Q: What does MACE-MPA-0 (machine-learned potential) give for FePtCu (space group Imm2)?
A: The polycrystalline shear modulus in the Voigt-Reuss-Hill approximation is 66.11 GPa, the VRH Young's modulus is 177.0 GPa, the Poisson's ratio (Voigt–Reuss–Hill average) is 0.339, the longitudinal sound speed in the polycrystalline material is 4.570 km/s, the transverse wave speed cT in a polycrystalline solid is 2.257 km/s and the θD from elastic constants is 317.5 K.

Task: estimate the DFT (r2SCAN) result for the (100) surface of HfTiZnGa (space group I-4m2) (6.2 Å film).
Answer: mean nearest-neighbor separation 2.790 Å, slab thickness d between the centres of the outermost atoms 4.294 Å and shortest interatomic distance 2.769 Å